Simulation summary

* Hf5Fe4Zn [P4/mmm], (101) surface, 12.2 Å film: DFT (PBEsol) calculated electronic band gap 0.00 eV
* ZnAgHf(100) [P4/nmm, tetragonal], d_slab = 7.8 Å: MS0 work function φ 3.81 eV
* SnTi₃(100) [I4/mmm, tetragonal], d_slab = 4.0 Å: r2SCAN+D3(BJ) density of states N(E) averaged over approximately E_F ± 0.2 eV 0.995 states/eV per atom
* RhCo3Ni2Al6 [C2/m], (001) surface, 12.2 Å film: DFT (PBEsol) surface formation energy 2.02 J m-2
* MnNaRb₂H₆(112̄0) [P3̄m1, trigonal], d_slab = 11.9 Å: DFT (PBEsol) calculated electronic band gap 0.00 eV
* Ag₃AuLa₃ [Imm2, orthorhombic]: DFT (PBEsol) volume per atom 25.6 A^3/atom
* w-InN, Mn incorporated on the In sublattice (MnIn), with 6.25% manganese: HSEsol (remark: doubtful) calculated widest DOS gap near the Fermi level E_F 0.485 eV [experimental value: undoped InN (P63mc): band gap 0.7 eV (300 K, direct)]
* Pd2ZnIn [P4/mmm], neutral In vacancy, 32-atom cell: hybrid DFT (HSE06) density of states N(E) averaged over approximately E_F ± 0.4 eV 0.326 states/eV per atom